DFT results

| Compound | Space group | Case | Functional | Remark | Result | experimental value |
|---|---|---|---|---|---|---|
| zinc selenogallate | P-42m, no. 111 | - | PET-OMat-S (machine-learned potential) | - | minimum optical phonon frequency ω$_{min}$ at the Γ point (imaginary modes negative) 71.07 cm-1 | - |
| BaMgHg$_{2}$Al$_{2}$ | P-3m1, no. 164 | - | GGA-PBEsol | - | atomic volume 24.3 A^3/atom | - |
| TaW2Mo | Immm | - | GGA-PBEsol | - | atomic volume 16.0 A^3/atom | - |
| CdSnAsSb | R3m, no. 160 | - | PBEsol+D3(BJ) | - | E$_{f}$ 0.04 eV/atom | - |
| Ta2V3C2N3 | P-6m2 | - | MACE-MPA-0 (machine-learned potential) | - | minimum optical phonon frequency ω$_{min}$ at the Γ point (imaginary modes negative) 53.78 cm-1 | - |
| SnSi$_{3}$Ge$_{4}$ | Pm, no. 6 | - | GFN1-xTB (tight binding) | - | atomic volume 24.2 A^3/atom | - |
| HfMo2C2N | P3m1 | - | PET-OMat-S (machine-learned potential) | - | E$_{f}$ -0.50 eV/atom | - |
| tungstia | P-42$_{1}$m, no. 113 | +1.5% biaxial strain in the (001) plane | GGA-PBEsol | - | a 7.689 Å; unit-cell edge length c 3.794 Å; crystallographic density D$_{x}$ 6.867 g/cc; strain along the (001) plane normal -2.110 % | unstrained WO3 (P21/c): density 7.16 g/cm³ (crystalline, approximate) |
| Cs$_{2}$MoF$_{5}$ | P4/mmm, no. 123 | - | HISS | not the ground state | computed band gap 4.55 eV | - |
| indium orthoarsenate | I-4, no. 82 | - | GGA-PBEsol | without LO-TO splitting | highest optical phonon frequency at Γ 846 cm-1 | - |
| BaAs | P-6m2, no. 187 | - | GGA-PBEsol | without LO-TO splitting | highest optical phonon frequency at Γ 188 cm-1 | - |
| YSc2Ni3 | P4/mmm | - | GGA-PBEsol | - | E$_{f}$ -0.44 eV/atom | - |